a (11-20)-oriented rhombohedral ordered Ga0.5Al0.5N surface (R3m, No. 160) (7.8 Å thick) was studied in PBE0@PBE, where its calculated E_g^dir equals 3.915 eV.